Computed values

tetragonal NbIr₅Al₄ (P4/mmm, #123) | DFT-r2SCAN | calculated fundamental gap including spin–orbit effects: 0.00 eV
ErZnSn2 (P4/nmm) | DFT-r2SCAN | heat of formation: -0.5 eV per atom
monoclinic K₂Na₂ThO₄ (C2/m, #12) | DFT-r2SCAN | ΔE(VB1–VB2): 0.24 eV
tetragonal CoPt₂ (I4/mmm, #139) | DFT-r2SCAN | reflectivity for light of wavelength 450 nm: 65 % | reflectivity for light of wavelength 550 nm: 69 % | reflectivity for light of wavelength 633 nm: 72 % | reflectivity for light of wavelength 650 nm: 72 %
Sr3UZr2N6 (C2/m) | DFT-r2SCAN | D(EF): 0.22 per eV per atom
orthorhombic CoVTe₂ (Cmce, #64) | r²SCAN+rVV10 | heat of formation: -0.3 eV per atom
hexagonal Sc₆PdSi₂ (P-62m, #189) | DFT-r2SCAN | mean Bader atomic volume of scandium: 13.4 Å³ | mean Bader atomic volume of palladium: 36.4 Å³ | mean Bader atomic volume of silicon: 33.9 Å³
La2Pd8As (Amm2) | DFT-r2SCAN | average net Bader charge per La atom: 1.69 e | average net Bader charge per Pd atom: -0.40 e | average net Bader charge per As atom: -0.16 e
orthorhombic Nb₁₂PtAl₃ (Pmmm, #47) | DFT-r2SCAN | worst-axis resistivity scaling figure of merit ρ0 × λ: 18.3 ×10⁻¹⁶ Ω m²
ferroelectric tin thiohypodiphosphate | DFT-r2SCAN | electron effective mass: 0.77 m_e
Ti4CoRh (P4/mmm) | DFT-r2SCAN | average net Bader charge per Ti atom: 0.83 e | average net Bader charge per Co atom: -1.44 e | average net Bader charge per Rh atom: -1.61 e
orthorhombic K₂Pu₂Cl₇ (Cmmm, #65) | r²SCAN+U | heat of formation: -2.4 eV per atom